formula & space group & case & functional & result \\
\hline
NiRe2O8 & P-3m1 & +3% biaxial strain in the (0001) plane, other dimensions held & r2SCAN+rVV10 & average distance from each atom to its closest neighbor 1.754 Å; shortest Ni–X distance (X in the first shell) 2.032 Å; longest Ni–X distance (X = first-shell neighbor) 2.032 Å \\
Ta$_2$IrPtCu$_2$Al$_2$ & No. 115 & using the Zr$_2$IrPtCu$_2$Al$_2$ cell parameters & r²SCAN & average distance from each atom to its closest neighbor 2.721 Å; ⟨d$_{NN}$⟩ (Ta site, 8-fold coordination) 2.733 Å \\
CoCu$_2$ & No. 12 & using the IrCu$_2$ cell parameters & GGA-PBEsol & average distance from each atom to its closest neighbor 2.488 Å; ⟨d$_{NN}$⟩ (Co site, 12-fold coordination) 2.589 Å \\
Ba2AlAu & P3m1 & on the lattice of Ba2MgAu & r²SCAN & average distance from each atom to its closest neighbor 2.968 Å; ⟨d$_{NN}$⟩ (Al site, 3-fold coordination) 2.740 Å \\
AgSbO$_2$ & No. 15 & using the NaSbO$_2$ cell parameters & r²SCAN & average distance from each atom to its closest neighbor 2.066 Å; ⟨d$_{NN}$⟩ (Ag site, 6-fold coordination) 2.596 Å \\
Ca$_4$YScS$_6$ & No. 12 & using the Ca$_4$YScSe$_6$ cell parameters & r²SCAN & average distance from each atom to its closest neighbor 2.849 Å; ⟨d$_{NN}$⟩ (S site, 6-fold coordination) 2.903 Å \\
L12 ScRh$_3$ & - & using the TaRh$_3$ cell parameters & r²SCAN & average distance from each atom to its closest neighbor 2.732 Å; ⟨d$_{NN}$⟩ (Sc site, 12-fold coordination) 2.732 Å \\
Si$_3$C & No. 160 & at 2.5 gigapascals & r²SCAN & average distance from each atom to its closest neighbor 2.012 Å; shortest Si–X distance (X in the first shell) 1.903 Å; longest Si–X distance (X = first-shell neighbor) 2.325 Å \\
Ti$_3$Mo$_3$Al$_2$ & No. 25 & using the W$_3$Mo$_3$Al$_2$ cell parameters & r²SCAN & average distance from each atom to its closest neighbor 2.529 Å; ⟨d$_{NN}$⟩ (Ti site, 14-fold coordination) 2.881 Å \\
KLiCdSe$_2$ & No. 156 & using the KLiCdS$_2$ cell parameters & r²SCAN & average distance from each atom to its closest neighbor 2.668 Å; ⟨d$_{NN}$⟩ (Se site, 4-fold coordination) 2.613 Å \\
Sr$_2$NbO$_4$ & No. 139 & +2% [110] uniaxial strain, lateral dimensions fixed & r²SCAN & average distance from each atom to its closest neighbor 2.153 Å; shortest Sr–X distance (X in the first shell) 2.434 Å; longest Sr–X distance (X = first-shell neighbor) 2.434 Å \\
BaS$_3$ & No. 113 & +1.5% biaxial strain parallel to (001), zero out-of-plane strain & HSE & average distance from each atom to its closest neighbor 2.359 Å; shortest S–X distance (X in the first shell) 2.061 Å; longest S–X distance (X = first-shell neighbor) 2.061 Å \\
Mg$_3$NAs & No. 221 & using the Mg$_3$NSb cell parameters & HSE & average distance from each atom to its closest neighbor 2.349 Å; ⟨d$_{NN}$⟩ (As site, 12-fold coordination) 3.067 Å \\
ordered Mg$_{0.25}$Zn$_{0.75}$S$_{0.625}$Se$_{0.375}$ & No. 156 & using the Cd$_2$Zn$_6$S$_5$Se$_3$ cell parameters & r²SCAN & average distance from each atom to its closest neighbor 2.396 Å; ⟨d$_{NN}$⟩ (Mg site, 4-fold coordination) 2.509 Å \\
BaAlGaSe$_4$ & No. 40 & +3% [001] uniaxial strain, lateral dimensions fixed & r²SCAN & average distance from each atom to its closest neighbor 2.558 Å; shortest Ga–X distance (X in the first shell) 2.421 Å; longest Ga–X distance (X = first-shell neighbor) 2.458 Å \\
α-Mg$_2$C$_3$ & - & -3.6% biaxial strain parallel to (001), zero out-of-plane strain & r²SCAN & average distance from each atom to its closest neighbor 1.640 Å; shortest C–X distance (X in the first shell) 1.313 Å; longest C–X distance (X = first-shell neighbor) 1.313 Å \\
Pb$_2$S$_3$ & No. 166 & using the Sn$_2$S$_3$ cell parameters & r2SCAN+rVV10 & average distance from each atom to its closest neighbor 2.721 Å; ⟨d$_{NN}$⟩ (Pb site, 6-fold coordination) 2.785 Å \\
TiTaAgAl & Pmmm & on the lattice of TiTaRuAl & r²SCAN & average distance from each atom to its closest neighbor 2.727 Å; ⟨d$_{NN}$⟩ (Ag site, 14-fold coordination) 2.906 Å \\
anatase (TiO$_2$) & - & +3% shear deformation between [001] and [100] & r²SCAN & average distance from each atom to its closest neighbor 1.931 Å; shortest Ti–X distance (X in the first shell) 1.929 Å; longest Ti–X distance (X = first-shell neighbor) 1.988 Å \\
ordered Ga$_{1.5}$Al$_{0.5}$AsBi & No. 156 & using the Ga$_3$AlAs$_2$Sb$_2$ cell parameters & r²SCAN & average distance from each atom to its closest neighbor 2.514 Å; ⟨d$_{NN}$⟩ (Bi site, 4-fold coordination) 2.635 Å \\
Lu$_2$CS & No. 194 & using the Sc$_2$CS cell parameters & GGA-PBEsol & average distance from each atom to its closest neighbor 2.399 Å; ⟨d$_{NN}$⟩ (Lu site, 3-fold coordination) 2.331 Å \\
anti-CdI2-type Ti2O & P-3m1 & +2% uniaxial strain along [1-100], other dimensions held & r²SCAN & average distance from each atom to its closest neighbor 2.140 Å; shortest Ti–X distance (X in the first shell) 2.140 Å; longest Ti–X distance (X = first-shell neighbor) 2.171 Å \\
YRu$_2$Ga$_2$C & No. 123 & using the YFe$_2$Ga$_2$C cell parameters & r²SCAN & average distance from each atom to its closest neighbor 2.195 Å; ⟨d$_{NN}$⟩ (Ru site, 2-fold coordination) 1.914 Å \\
Ti4AlN2S & P-6m2 & on the lattice of Ti4AlC2S & r²SCAN & average distance from each atom to its closest neighbor 2.263 Å; ⟨d$_{NN}$⟩ (N site, 6-fold coordination) 2.123 Å \\
Sc2O2Se & P-3m1 & -3% uniaxial strain along [0001], other dimensions held & r²SCAN & average distance from each atom to its closest neighbor 2.228 Å; shortest O–X distance (X in the first shell) 2.092 Å; longest O–X distance (X = first-shell neighbor) 2.130 Å \\
Rb$_2$AgNbO$_4$ & No. 121 & using the Rb$_2$KNbO$_4$ cell parameters & GGA-PBEsol & average distance from each atom to its closest neighbor 2.189 Å; ⟨d$_{NN}$⟩ (Ag site, 4-fold coordination) 2.640 Å \\
ZrAuCl$_6$ & No. 2 & -3% biaxial strain parallel to (010), zero out-of-plane strain & r2SCAN+D3(BJ) & average distance from each atom to its closest neighbor 2.406 Å; shortest Au–X distance (X in the first shell) 2.409 Å; longest Au–X distance (X = first-shell neighbor) 2.420 Å \\
AlB2-type MgB$_2$ & No. 191 & +1.5% shear deformation between [1$\bar{1}$00] and [11$\bar{2}$0] & r²SCAN & average distance from each atom to its closest neighbor 2.005 Å; shortest Mg–X distance (X in the first shell) 2.485 Å; longest Mg–X distance (X = first-shell neighbor) 2.507 Å \\
NiCu$_5$Sn$_2$ & No. 38 & using the AgCu$_5$Sn$_2$ cell parameters & GGA-PBEsol & average distance from each atom to its closest neighbor 2.609 Å; ⟨d$_{NN}$⟩ (Ni site, 12-fold coordination) 2.731 Å \\
CrS & P63/mmc & on the lattice of CrSe & r²SCAN & average distance from each atom to its closest neighbor 2.680 Å; ⟨d$_{NN}$⟩ (S site, 6-fold coordination) 2.680 Å \\
Mo$_2$Ru$_3$Ag$_2$Rh & No. 38 & using the Mo$_2$Ru$_3$Ir$_2$Rh cell parameters & r²SCAN & average distance from each atom to its closest neighbor 2.634 Å; ⟨d$_{NN}$⟩ (Ag site, 12-fold coordination) 2.721 Å \\
CsRbCaH$_4$ & No. 107 & +3% shear deformation between [100] and [001] & r²SCAN & average distance from each atom to its closest neighbor 2.506 Å; shortest Cs–X distance (X in the first shell) 3.036 Å; longest Cs–X distance (X = first-shell neighbor) 3.268 Å \\